Computed values

Ga2BiAs (space group I-42d)
functional: r2SCAN+rVV10
remark: without scattering by electrons
lattice thermal conductivity along the a axis at 300 K from the Boltzmann transport equation with r2SCAN: 11.42 W m⁻¹ K⁻¹
phonon thermal conductivity along b at 300 K from r²SCAN Boltzmann transport calculations: 11.42 W m⁻¹ K⁻¹
c-axis phonon thermal conductivity κ_ph at T = 300 K (Boltzmann transport equation, r²SCAN meta-GGA): 10.38 W m⁻¹ K⁻¹
lattice contribution to the thermal conductivity at 300 K (directional average, single isotope per element, r2SCAN + BTE): 11.12 W m⁻¹ K⁻¹
phonon thermal conductivity κ_ph in the direction where it is highest, from the Boltzmann equation with r2SCAN at 300 K: 11.42 W m⁻¹ K⁻¹